Calculated properties

## In3GaSeS3 (Pm), Sn substituting for In (next to 1 In and 3 S), 1 in 12
r²SCAN results
remark: doubtful: the cells may be in different spin or electronic states, so their differences needn't come from the stated change
substitutional energy: 1.51 eV